Calculated properties

Mg2ZnO3 in P-3m1, +2% biaxial strain in the (0001) plane | DFT-PBEsol | unit-cell parameter a 3.057 Å | lattice constant c 7.231 Å | calculated density 4.598 g/cm^3 | avg. NN distance rNN 2.128 Å | min. Mg–1NN distance 2.119 Å | maximum distance from Mg to its first-shell neighbors 2.137 Å
In₄AsPSb₂ in Pm, no. 6 | DFT-PBE | unit-cell parameter a 6.328 Å | b 4.490 Å | lattice constant c 9.016 Å | calculated density 5.242 g/cm^3 | avg. NN distance rNN 2.681 Å | β (conventional cell) 90.03 deg
Er12V2In3 in I4/mmm | DFT-PBE | unit-cell parameter a 9.725 Å | lattice constant c 9.817 Å
NbTi₃Si₈ in Pmm2, no. 25 | DFT-PBEsol | unit-cell parameter a 3.519 Å | b 3.570 Å | lattice constant c 13.44 Å | calculated density 4.536 g/cm^3 | avg. NN distance rNN 2.495 Å